Relaxed structures from a DFT study of the ligand transfer O* + COF2 → O-COF* + F*, which hands F to a top Si atom (originally bonded to 4 O) on amorphous SiO2 with 1.4 free OH per nm²

They can include metastable forms and reference structures, such as a clean host or a free molecule. Learned potentials proposed many of the starting structures, and made any amorphous part.

A slab (CF2H8O59Si29), relaxed in r2SCAN+rVV10 with the first 34 atoms held:
99
Lattice="12.0481 0 0 -0.1842 12.0409 0 0 0 25" pbc="T T F"
H 6.495 8.504 6
H 1.397 2.37 6.221
H 5.891 4.253 6.189
H 11.44 11.547 6.235
O 0.269 11.591 6.618
O 0.771 2.226 6.933
O 8.161 3.645 7.092
H 10.633 4.226 7.212
Si 6.606 3.958 7.436
Si 6.571 8.685 7.449
Si 0.771 0.764 7.654
O 7.192 10.182 7.744
H 2.94 4.14 7.884
Si 9.444 3.98 8.027
O 5.941 2.668 8.148
O 7.549 7.546 8.092
O 5.076 8.57 8.086
O 2.237 0.405 8.21
O 6.488 5.182 8.481
O 9.145 0.083 8.704
O 11.695 0.874 8.784
O 9.067 5.368 8.81
O 3.884 10.753 8.875
O 9.703 2.679 8.951
Si 7.654 6.183 8.968
Si 7.948 10.878 9.001
Si 3.326 0.06 9.347
Si 10.2 1.178 9.301
Si 4.285 9.267 9.312
O 8.806 9.659 9.647
O 2.968 8.441 9.835
O 6.863 11.426 10.101
O 5.329 9.28 10.562
O 2.308 11.819 10.685
Si 2.983 4.293 9.354
O 3.075 5.886 9.518
Si 5.341 2.503 9.633
O 4.483 1.142 9.651
O 4.338 3.697 10.007
O 1.749 3.639 10.202
O 6.598 2.632 10.639
O 7.397 6.4 10.555
Si 2.868 7.04 10.601
O 10.462 1.079 10.871
O 1.411 6.795 11.27
Si 9.107 9.523 11.277
O 9.167 3.246 11.539
O 4.097 7.12 11.666
O 10.525 10.164 11.721
Si 7.068 11.621 11.683
Si 7.734 2.516 11.756
Si 1.374 3.321 11.76
O 9.015 7.993 11.787
O 8.116 0.936 11.873
Si 10.458 2.304 11.919
O 11.813 3.164 11.874
Si 7.738 7.006 12.019
Si 5.05 8.419 11.955
O 7.954 10.337 12.085
Si 2.027 0.292 12.161
O 2.092 1.931 12.228
O 6.454 7.872 12.518
O 0.309 11.912 12.491
O 5.785 11.92 12.638
O 1.792 4.625 12.673
Si 1.211 6.161 12.752
O 4.303 9.385 13.007
Si 11.326 10.767 13.004
O 7.204 2.979 13.182
O 8.065 5.894 13.154
O 10.217 1.613 13.34
O 11.742 6.101 13.326
O 2.816 11.633 13.257
O 0.202 9.563 13.577
O 1.927 7.307 13.686
Si 3.603 10.43 14.022
O 10.245 11.346 14.126
Si 9.315 0.535 14.212
Si 6.25 0.078 14.273
O 7.684 11.721 14.314
Si 1.187 8.579 14.413
Si 7.508 2.655 14.745
Si 8.256 5.691 14.774
Si 11.42 6.315 14.926
O 2.458 9.555 14.867
O 4.846 11.168 14.861
O 6.235 1.577 14.976
O 9.823 6.081 15.107
O 8.8 1.759 15.231
O 7.8 4.178 15.276
O 0.059 7.775 15.355
O 7.315 6.689 15.62
O 0.166 5.244 15.849
H 7.673 7.571 15.772
H 11.835 4.367 15.937
O 9.054 9.048 16.013
C 9.966 9.06 16.759
F 10.837 10.029 16.883
F 10.254 8.127 17.631

A slab (CF2H8O59Si29), relaxed in r2SCAN+rVV10 with the first 34 atoms held:
99
Lattice="12.0481 0 0 -0.1842 12.0409 0 0 0 25" pbc="T T F"
H 6.495 8.504 6
H 1.397 2.37 6.221
H 5.891 4.253 6.189
H 11.44 11.547 6.235
O 0.269 11.591 6.618
O 0.771 2.226 6.933
O 8.161 3.645 7.092
H 10.633 4.226 7.212
Si 6.606 3.958 7.436
Si 6.571 8.685 7.449
Si 0.771 0.764 7.654
O 7.192 10.182 7.744
H 2.94 4.14 7.884
Si 9.444 3.98 8.027
O 5.941 2.668 8.148
O 7.549 7.546 8.092
O 5.076 8.57 8.086
O 2.237 0.405 8.21
O 6.488 5.182 8.481
O 9.145 0.083 8.704
O 11.695 0.874 8.784
O 9.067 5.368 8.81
O 3.884 10.753 8.875
O 9.703 2.679 8.951
Si 7.654 6.183 8.968
Si 7.948 10.878 9.001
Si 3.326 0.06 9.347
Si 10.2 1.178 9.301
Si 4.285 9.267 9.312
O 8.806 9.659 9.647
O 2.968 8.441 9.835
O 6.863 11.426 10.101
O 5.329 9.28 10.562
O 2.308 11.819 10.685
Si 2.974 4.292 9.356
O 3.066 5.885 9.523
Si 5.339 2.507 9.634
O 4.485 1.142 9.652
O 4.329 3.697 10.004
O 1.741 3.642 10.209
O 6.589 2.66 10.647
O 7.391 6.405 10.552
Si 2.866 7.041 10.604
O 10.465 1.077 10.869
O 1.408 6.805 11.277
Si 9.115 9.53 11.276
O 9.171 3.25 11.54
O 4.1 7.122 11.666
O 10.533 10.161 11.726
Si 7.075 11.627 11.681
O 8.108 0.947 11.843
Si 7.733 2.525 11.755
Si 1.366 3.318 11.768
O 9.016 7.998 11.784
Si 10.452 2.296 11.924
O 11.808 3.156 11.884
Si 7.743 7.009 12.01
Si 5.054 8.42 11.954
O 7.962 10.344 12.085
Si 2.031 0.291 12.165
O 2.093 1.931 12.23
O 6.459 7.871 12.526
O 0.318 11.902 12.5
O 5.799 11.918 12.649
O 1.781 4.628 12.679
Si 1.205 6.166 12.756
O 4.318 9.383 13.015
Si 11.336 10.757 13.016
O 8.075 5.898 13.142
O 7.219 2.979 13.192
O 10.197 1.591 13.332
O 11.738 6.122 13.339
O 2.831 11.634 13.254
O 0.215 9.542 13.569
O 1.944 7.293 13.696
Si 3.616 10.436 14.024
O 10.253 11.318 14.141
Si 6.269 0.079 14.281
Si 9.349 0.528 14.255
O 7.704 11.719 14.327
Si 1.203 8.575 14.418
Si 7.53 2.651 14.753
Si 8.257 5.686 14.761
Si 11.402 6.338 14.936
O 2.475 9.552 14.867
O 4.862 11.165 14.867
O 6.25 1.578 14.983
O 9.801 6.138 15.103
O 8.81 1.754 15.254
O 7.834 4.175 15.281
H 7.25 7.578 15.401
O 0.106 7.762 15.38
O 7.24 6.637 15.587
O 0.016 5.151 15.836
O 11.739 1.48 15.932
H 0.868 5.336 16.236
C 11.767 2.315 16.76
F 0.812 2.802 17.308
F 10.736 2.883 17.327

A slab (CF2H8O59Si29), relaxed in r2SCAN+rVV10 with the first 34 atoms held:
99
Lattice="12.0481 0 0 -0.1842 12.0409 0 0 0 25" pbc="T T F"
H 6.495 8.504 6
H 1.397 2.37 6.221
H 5.891 4.253 6.189
H 11.44 11.547 6.235
O 0.269 11.591 6.618
O 0.771 2.226 6.933
O 8.161 3.645 7.092
H 10.633 4.226 7.212
Si 6.606 3.958 7.436
Si 6.571 8.685 7.449
Si 0.771 0.764 7.654
O 7.192 10.182 7.744
H 2.94 4.14 7.884
Si 9.444 3.98 8.027
O 5.941 2.668 8.148
O 7.549 7.546 8.092
O 5.076 8.57 8.086
O 2.237 0.405 8.21
O 6.488 5.182 8.481
O 9.145 0.083 8.704
O 11.695 0.874 8.784
O 9.067 5.368 8.81
O 3.884 10.753 8.875
O 9.703 2.679 8.951
Si 7.654 6.183 8.968
Si 7.948 10.878 9.001
Si 3.326 0.06 9.347
Si 10.2 1.178 9.301
Si 4.285 9.267 9.312
O 8.806 9.659 9.647
O 2.968 8.441 9.835
O 6.863 11.426 10.101
O 5.329 9.28 10.562
O 2.308 11.819 10.685
Si 2.978 4.293 9.356
O 3.065 5.885 9.525
Si 5.341 2.506 9.635
O 4.484 1.142 9.652
O 4.336 3.699 10.005
O 1.747 3.638 10.208
O 6.594 2.644 10.646
O 7.391 6.404 10.552
Si 2.864 7.042 10.606
O 10.462 1.074 10.869
O 1.409 6.805 11.283
Si 9.111 9.527 11.276
O 9.171 3.242 11.545
O 4.1 7.122 11.666
O 10.526 10.166 11.725
Si 7.07 11.623 11.682
Si 7.734 2.518 11.76
Si 1.369 3.32 11.767
O 9.016 7.995 11.783
O 8.113 0.938 11.862
Si 10.458 2.293 11.924
O 11.811 3.155 11.877
Si 7.742 7.006 12.012
Si 5.053 8.419 11.955
O 7.955 10.337 12.084
Si 2.031 0.292 12.163
O 2.094 1.931 12.23
O 6.459 7.872 12.526
O 0.317 11.905 12.5
O 5.793 11.92 12.646
O 1.782 4.628 12.677
Si 1.207 6.164 12.764
O 4.316 9.384 13.014
Si 11.335 10.757 13.01
O 8.072 5.893 13.141
O 7.216 2.975 13.193
O 10.217 1.58 13.332
O 11.74 6.126 13.347
O 2.829 11.636 13.254
O 0.218 9.544 13.557
O 1.944 7.298 13.698
Si 3.614 10.436 14.023
O 10.256 11.319 14.146
Si 9.332 0.516 14.229
Si 6.264 0.078 14.28
O 7.695 11.704 14.321
Si 1.205 8.58 14.412
Si 7.538 2.649 14.754
Si 8.261 5.687 14.762
Si 11.406 6.338 14.945
O 2.47 9.56 14.867
O 4.858 11.167 14.867
O 6.258 1.574 14.986
O 9.798 6.163 15.096
O 8.817 1.739 15.24
O 7.851 4.169 15.278
H 7.243 7.567 15.42
O 0.098 7.788 15.385
O 7.234 6.623 15.589
O 0.038 5.177 15.838
H 0.753 5.415 16.438
O 1.698 6.711 17.701
C 0.956 7.589 17.956
F 1.259 8.863 17.978
F 11.747 7.456 18.301

A slab (H8O58Si29), relaxed in r2SCAN+rVV10 with the first 34 atoms held:
95
Lattice="12.0481 0 0 -0.1842 12.0409 0 0 0 25" pbc="T T F"
H 6.495 8.504 6
H 1.397 2.37 6.221
H 5.891 4.253 6.189
H 11.44 11.547 6.235
O 0.269 11.591 6.618
O 0.771 2.226 6.933
O 8.161 3.645 7.092
H 10.633 4.226 7.212
Si 6.606 3.958 7.436
Si 6.571 8.685 7.449
Si 0.771 0.764 7.654
O 7.192 10.182 7.744
H 2.94 4.14 7.884
Si 9.444 3.98 8.027
O 5.941 2.668 8.148
O 7.549 7.546 8.092
O 5.076 8.57 8.086
O 2.237 0.405 8.21
O 6.488 5.182 8.481
O 9.145 0.083 8.704
O 11.695 0.874 8.784
O 9.067 5.368 8.81
O 3.884 10.753 8.875
O 9.703 2.679 8.951
Si 7.654 6.183 8.968
Si 7.948 10.878 9.001
Si 3.326 0.06 9.347
Si 10.2 1.178 9.301
Si 4.285 9.267 9.312
O 8.806 9.659 9.647
O 2.968 8.441 9.835
O 6.863 11.426 10.101
O 5.329 9.28 10.562
O 2.308 11.819 10.685
Si 2.982 4.294 9.356
O 3.071 5.887 9.523
Si 5.342 2.504 9.634
O 4.484 1.142 9.652
O 4.339 3.699 10.006
O 1.75 3.639 10.206
O 6.598 2.635 10.644
O 7.389 6.405 10.551
Si 2.863 7.041 10.606
O 10.46 1.074 10.87
O 1.409 6.795 11.279
Si 9.112 9.526 11.275
O 9.171 3.242 11.544
O 4.1 7.122 11.666
O 10.529 10.164 11.723
Si 7.07 11.621 11.683
Si 7.735 2.517 11.76
Si 1.374 3.322 11.765
O 9.015 7.995 11.783
O 8.115 0.937 11.874
Si 10.46 2.296 11.922
O 11.814 3.157 11.875
Si 7.739 7.008 12.01
Si 5.051 8.421 11.956
O 7.957 10.338 12.084
Si 2.03 0.293 12.162
O 2.095 1.932 12.23
O 6.457 7.874 12.526
O 0.313 11.912 12.496
O 5.791 11.92 12.643
O 1.785 4.626 12.679
Si 1.208 6.165 12.766
O 4.315 9.387 13.013
Si 11.337 10.758 13.008
O 8.069 5.895 13.139
O 7.212 2.981 13.189
O 10.223 1.593 13.337
O 2.825 11.635 13.255
O 11.742 6.11 13.351
O 0.222 9.556 13.562
O 1.942 7.307 13.688
Si 3.607 10.433 14.025
O 10.25 11.325 14.134
Si 9.326 0.52 14.219
Si 6.258 0.077 14.278
O 7.691 11.707 14.321
Si 1.198 8.576 14.42
Si 7.528 2.65 14.75
Si 8.25 5.689 14.759
Si 11.402 6.348 14.949
O 2.468 9.558 14.869
O 4.854 11.167 14.865
O 6.252 1.575 14.98
O 9.792 6.142 15.102
O 8.814 1.746 15.233
O 7.846 4.169 15.278
H 7.214 7.566 15.404
O 0.084 7.781 15.364
O 7.223 6.625 15.584
O 0.101 5.254 15.883
H 11.724 4.402 16.001

A slab (CF2H8O59Si29), relaxed in r2SCAN+rVV10 with the first 34 atoms held:
99
Lattice="12.0481 0 0 -0.1842 12.0409 0 0 0 25" pbc="T T F"
H 6.495 8.504 6
H 1.397 2.37 6.221
H 5.891 4.253 6.189
H 11.44 11.547 6.235
O 0.269 11.591 6.618
O 0.771 2.226 6.933
O 8.161 3.645 7.092
H 10.633 4.226 7.212
Si 6.606 3.958 7.436
Si 6.571 8.685 7.449
Si 0.771 0.764 7.654
O 7.192 10.182 7.744
H 2.94 4.14 7.884
Si 9.444 3.98 8.027
O 5.941 2.668 8.148
O 7.549 7.546 8.092
O 5.076 8.57 8.086
O 2.237 0.405 8.21
O 6.488 5.182 8.481
O 9.145 0.083 8.704
O 11.695 0.874 8.784
O 9.067 5.368 8.81
O 3.884 10.753 8.875
O 9.703 2.679 8.951
Si 7.654 6.183 8.968
Si 7.948 10.878 9.001
Si 3.326 0.06 9.347
Si 10.2 1.178 9.301
Si 4.285 9.267 9.312
O 8.806 9.659 9.647
O 2.968 8.441 9.835
O 6.863 11.426 10.101
O 5.329 9.28 10.562
O 2.308 11.819 10.685
Si 3.043 4.287 9.374
O 4.465 1.146 9.641
Si 5.369 2.464 9.626
O 3.025 5.874 9.607
O 4.431 3.712 10.019
O 1.831 3.58 10.197
O 6.709 2.342 10.533
O 7.341 6.406 10.538
Si 2.826 7.064 10.656
O 10.39 1.069 10.88
Si 9.118 9.46 11.263
O 1.383 6.907 11.389
O 9.12 3.209 11.598
O 11.796 3.221 11.695
Si 1.37 3.348 11.746
O 4.066 7.134 11.707
O 10.565 10.053 11.655
Si 7.061 11.552 11.701
Si 7.701 2.47 11.772
O 8.98 7.935 11.775
Si 10.484 2.327 11.9
Si 7.669 6.991 12.015
Si 5.027 8.433 11.951
Si 1.994 0.3 12.149
O 7.981 10.3 12.077
O 8.166 0.87 12.176
O 2.01 1.935 12.246
O 6.429 7.908 12.522
O 0.297 11.84 12.453
O 1.796 4.673 12.629
O 5.754 11.851 12.597
Si 1.096 6.166 12.817
O 4.252 9.424 12.939
O 6.88 3.036 12.996
Si 11.252 10.749 12.962
O 7.875 5.833 13.112
O 2.826 11.704 13.236
O 10.37 1.665 13.348
O 11.629 5.827 13.283
O 0.073 9.582 13.704
Si 9.12 0.602 13.911
O 1.598 7.302 13.899
O 10.039 11.374 13.876
Si 3.601 10.479 13.965
Si 6.185 0.012 14.258
H 11.299 2.755 14.404
O 7.586 11.679 14.39
Si 1.177 8.745 14.529
Si 7.137 2.681 14.573
Si 11.215 4.976 14.626
O 11.862 3.507 14.658
Si 8.097 5.435 14.691
O 5.985 1.537 14.838
O 8.549 1.914 14.8
O 9.631 4.937 14.778
O 2.497 9.637 14.815
O 4.821 11.109 14.859
O 7.168 4.17 15.203
O 10.387 8.115 15.565
O 7.792 6.674 15.663
H 8.508 7.315 15.78
F 11.874 5.732 15.852
O 0.524 8.489 16.042
C 11.316 8.222 16.311
F 11.174 8.088 17.62

A slab (CF2H8O59Si29), relaxed in r2SCAN+rVV10 with the first 34 atoms held:
99
Lattice="12.0481 0 0 -0.1842 12.0409 0 0 0 25" pbc="T T F"
H 6.495 8.504 6
H 1.397 2.37 6.221
H 5.891 4.253 6.189
H 11.44 11.547 6.235
O 0.269 11.591 6.618
O 0.771 2.226 6.933
O 8.161 3.645 7.092
H 10.633 4.226 7.212
Si 6.606 3.958 7.436
Si 6.571 8.685 7.449
Si 0.771 0.764 7.654
O 7.192 10.182 7.744
H 2.94 4.14 7.884
Si 9.444 3.98 8.027
O 5.941 2.668 8.148
O 7.549 7.546 8.092
O 5.076 8.57 8.086
O 2.237 0.405 8.21
O 6.488 5.182 8.481
O 9.145 0.083 8.704
O 11.695 0.874 8.784
O 9.067 5.368 8.81
O 3.884 10.753 8.875
O 9.703 2.679 8.951
Si 7.654 6.183 8.968
Si 7.948 10.878 9.001
Si 3.326 0.06 9.347
Si 10.2 1.178 9.301
Si 4.285 9.267 9.312
O 8.806 9.659 9.647
O 2.968 8.441 9.835
O 6.863 11.426 10.101
O 5.329 9.28 10.562
O 2.308 11.819 10.685
Si 3.037 4.291 9.376
O 4.464 1.147 9.64
Si 5.365 2.467 9.626
O 3.021 5.878 9.61
O 4.426 3.713 10.018
O 1.825 3.592 10.206
O 6.7 2.35 10.54
O 7.329 6.41 10.533
Si 2.819 7.066 10.662
O 10.395 1.069 10.88
Si 9.128 9.457 11.264
O 1.375 6.904 11.394
O 9.114 3.208 11.603
O 11.775 3.239 11.693
O 4.061 7.137 11.711
O 10.578 10.027 11.682
Si 7.069 11.55 11.7
Si 7.696 2.465 11.775
Si 1.349 3.356 11.75
O 8.974 7.931 11.771
Si 10.479 2.327 11.9
Si 5.021 8.436 11.949
Si 7.655 6.999 12.004
O 7.995 10.304 12.076
Si 2.002 0.298 12.155
O 8.168 0.87 12.168
O 1.97 1.933 12.244
O 6.425 7.919 12.52
O 0.335 11.772 12.494
O 5.767 11.845 12.603
O 1.752 4.675 12.652
Si 1.073 6.181 12.832
O 4.252 9.439 12.924
O 6.886 3.025 13.01
Si 11.264 10.707 13.004
O 7.844 5.827 13.092
O 2.882 11.755 13.225
O 10.378 1.659 13.346
O 11.591 5.887 13.295
O 0.014 9.525 13.799
Si 9.14 0.593 13.921
O 1.61 7.307 13.901
Si 3.618 10.504 13.948
O 10.051 11.368 13.892
Si 6.204 -0.001 14.261
H 11.144 2.854 14.439
O 7.605 11.676 14.392
Si 7.149 2.656 14.582
Si 1.203 8.737 14.573
O 11.695 3.603 14.723
Si 11.133 5.103 14.668
Si 7.983 5.472 14.68
O 8.57 1.91 14.81
O 2.495 9.688 14.777
O 6 1.519 14.853
O 9.553 5.186 14.885
O 4.842 11.097 14.862
O 7.169 4.14 15.224
O 7.458 6.747 15.509
F 11.833 5.863 15.863
O 0.562 8.496 16.083
H 7.013 6.615 16.347
O 2.331 7.392 16.957
C 1.234 7.84 17.017
F 0.479 7.763 18.106

A slab (CF2H8O59Si29), relaxed in r2SCAN+rVV10 with the first 34 atoms held:
99
Lattice="12.0481 0 0 -0.1842 12.0409 0 0 0 25" pbc="T T F"
H 6.495 8.504 6
H 1.397 2.37 6.221
H 5.891 4.253 6.189
H 11.44 11.547 6.235
O 0.269 11.591 6.618
O 0.771 2.226 6.933
O 8.161 3.645 7.092
H 10.633 4.226 7.212
Si 6.606 3.958 7.436
Si 6.571 8.685 7.449
Si 0.771 0.764 7.654
O 7.192 10.182 7.744
H 2.94 4.14 7.884
Si 9.444 3.98 8.027
O 5.941 2.668 8.148
O 7.549 7.546 8.092
O 5.076 8.57 8.086
O 2.237 0.405 8.21
O 6.488 5.182 8.481
O 9.145 0.083 8.704
O 11.695 0.874 8.784
O 9.067 5.368 8.81
O 3.884 10.753 8.875
O 9.703 2.679 8.951
Si 7.654 6.183 8.968
Si 7.948 10.878 9.001
Si 3.326 0.06 9.347
Si 10.2 1.178 9.301
Si 4.285 9.267 9.312
O 8.806 9.659 9.647
O 2.968 8.441 9.835
O 6.863 11.426 10.101
O 5.329 9.28 10.562
O 2.308 11.819 10.685
Si 3.039 4.292 9.377
O 4.465 1.146 9.64
Si 5.367 2.466 9.626
O 3.027 5.879 9.611
O 4.427 3.712 10.018
O 1.827 3.595 10.208
O 6.704 2.346 10.536
O 7.325 6.413 10.531
Si 2.821 7.066 10.664
O 10.395 1.069 10.879
Si 9.127 9.459 11.263
O 1.379 6.904 11.396
O 9.115 3.208 11.606
O 11.777 3.238 11.693
O 4.065 7.138 11.711
O 10.576 10.028 11.679
Si 7.067 11.552 11.7
Si 7.696 2.466 11.775
Si 1.35 3.359 11.752
O 8.971 7.932 11.775
Si 10.48 2.326 11.902
Si 7.653 6.997 12.002
Si 5.021 8.44 11.952
O 7.992 10.303 12.076
Si 2.002 0.3 12.154
O 8.17 0.869 12.171
O 1.973 1.935 12.243
O 6.428 7.925 12.527
O 0.333 11.778 12.491
O 5.766 11.849 12.603
O 1.75 4.675 12.655
Si 1.074 6.184 12.836
O 4.256 9.442 12.929
O 6.879 3.027 13.004
Si 11.264 10.711 13
O 7.838 5.834 13.097
O 2.881 11.755 13.224
O 10.38 1.656 13.346
O 11.59 5.893 13.296
O 0.015 9.528 13.791
Si 9.137 0.595 13.917
O 1.609 7.312 13.902
O 10.045 11.365 13.887
Si 3.616 10.506 13.952
Si 6.2 0.007 14.262
H 11.113 2.866 14.446
O 7.601 11.674 14.394
Si 7.147 2.668 14.579
Si 1.199 8.74 14.576
O 11.666 3.613 14.728
Si 11.127 5.12 14.674
Si 7.971 5.49 14.698
O 5.999 1.527 14.85
O 8.566 1.913 14.8
O 2.492 9.691 14.778
O 9.55 5.24 14.896
O 4.843 11.099 14.862
O 7.176 4.148 15.215
H 7.623 7.579 15.48
O 7.375 6.664 15.619
F 11.845 5.872 15.861
O 0.54 8.509 16.076
O 2.299 7.409 16.976
C 1.2 7.854 17.023
F 0.426 7.774 18.097

A slab (CF2H8O59Si29), relaxed in r2SCAN+rVV10 with the first 34 atoms held:
99
Lattice="12.0481 0 0 -0.1842 12.0409 0 0 0 25" pbc="T T F"
H 6.495 8.504 6
H 1.397 2.37 6.221
H 5.891 4.253 6.189
H 11.44 11.547 6.235
O 0.269 11.591 6.618
O 0.771 2.226 6.933
O 8.161 3.645 7.092
H 10.633 4.226 7.212
Si 6.606 3.958 7.436
Si 6.571 8.685 7.449
Si 0.771 0.764 7.654
O 7.192 10.182 7.744
H 2.94 4.14 7.884
Si 9.444 3.98 8.027
O 5.941 2.668 8.148
O 7.549 7.546 8.092
O 5.076 8.57 8.086
O 2.237 0.405 8.21
O 6.488 5.182 8.481
O 9.145 0.083 8.704
O 11.695 0.874 8.784
O 9.067 5.368 8.81
O 3.884 10.753 8.875
O 9.703 2.679 8.951
Si 7.654 6.183 8.968
Si 7.948 10.878 9.001
Si 3.326 0.06 9.347
Si 10.2 1.178 9.301
Si 4.285 9.267 9.312
O 8.806 9.659 9.647
O 2.968 8.441 9.835
O 6.863 11.426 10.101
O 5.329 9.28 10.562
O 2.308 11.819 10.685
Si 2.951 4.3 9.368
O 4.471 1.152 9.648
Si 5.326 2.514 9.628
O 2.971 5.889 9.59
O 4.325 3.715 9.994
O 1.728 3.639 10.225
O 7.338 6.418 10.536
O 6.58 2.628 10.634
Si 2.84 7.068 10.656
O 10.475 1.098 10.874
Si 9.119 9.485 11.289
O 1.421 6.935 11.426
O 9.133 3.248 11.545
Si 7.714 2.492 11.748
O 4.097 7.126 11.691
Si 7.091 11.602 11.676
O 8.129 0.921 11.846
Si 1.326 3.356 11.784
O 8.978 7.946 11.792
O 10.541 10.08 11.805
Si 10.433 2.322 11.931
O 11.767 3.212 11.879
Si 5.046 8.433 11.941
Si 7.667 6.993 12.009
O 7.973 10.32 12.082
Si 2.032 0.305 12.163
O 2.015 1.944 12.235
O 6.442 7.919 12.535
O 0.366 11.797 12.546
O 5.809 11.881 12.631
O 1.731 4.674 12.698
Si 1.108 6.198 12.841
O 4.283 9.434 12.924
O 7.82 5.82 13.11
Si 11.325 10.719 13.094
O 7.156 2.905 13.173
O 11.584 6.039 13.194
O 2.923 11.753 13.229
O 10.216 1.622 13.35
O 0.14 9.504 13.773
Si 3.695 10.521 13.948
O 1.687 7.274 13.957
Si 9.323 0.565 14.239
O 10.242 11.365 14.163
Si 6.287 0.016 14.261
O 7.716 11.708 14.313
Si 1.318 8.742 14.567
O 9.631 5.038 14.727
Si 8.042 5.398 14.685
Si 10.9 6.012 14.672
Si 7.349 2.575 14.753
O 2.602 9.682 14.813
F 10.359 7.494 14.93
O 4.933 11.093 14.86
O 6.138 1.481 14.972
O 8.719 1.792 15.208
O 7.283 4.089 15.318
H 7.914 7.482 15.487
O 7.586 6.598 15.661
O 11.942 5.57 15.813
O 0.771 8.333 16.1
H 0.437 6.252 16.22
O 0.006 10.381 16.683
C 0.163 9.222 16.874
F 11.773 8.596 17.962
